At the r2SCAN level, H_i in amorphous InGaZnO4 with a low mass density of 5.24 g/cm³ (168-atom supercell, sample 7, EF at the CBM, referenced to ½H2) (remark: a learned potential made the glass; not checked against measurements; includes a lasting rearrangement of the glass) shows a defect formation energy at the lowest-energy site (q = -1, OH beside two trapped electrons) of -0.49 eV.